- titanium ditelluride in R-3m: r2SCAN+D3(BJ) N(E) within ~0.4 eV of EF 0.457 states/eV per atom
- SbGaTe3 in P-1, neutral antimony on the tellurium site (site 2 of 3), 30-atom cell: rVV10 N(E) within ~0.4 eV of EF 0.321 states/eV per atom
- Li3CdTi4Al4Ga4 in Fmm2: HSE N(E) within ~0.4 eV of EF 0.296 states/eV per atom, ΔH_mix relative to CdTiAlGa (Pmm2) and LiTiAlGa (Pmm2) 11.56 meV per atom
- Rb2NaNbOF5 in I4mm, neutral missing rubidium atom, 30-atom cell: HSEsol (remark: doubtful: the average over energy may be far from the value at the Fermi level itself, and can even change the other way) N(E) within ~0.4 eV of EF 0.285 states/eV per atom
- Si6C in R3m: GFN1-xTB (tight binding) N(E) within ~0.4 eV of EF 0.097 states/eV per atom
- hafnium zirconium titanium germanide (Hf3Zr2TiGe3) in Amm2: SG4 N(E) within ~0.4 eV of EF 0.652 states/eV per atom
- Ni-Sn compound Ni10Sn3 in P6_3/m, indium-for-tin substitution, 1 in 6: HSE03 N(E) within ~0.4 eV of EF 0.731 states/eV per atom
- Ru3FeGa2 in P4/mmm, Co substituting for Fe, 1 in 4: GGA-PBEsol (remark: doubtful) N(E) within ~0.4 eV of EF 0.867 states/eV per atom, spin polarization around the Fermi energy -0.22 %, total spin moment per cell 3.173 μB, largest atomic spin magnetic moment 2.398 μB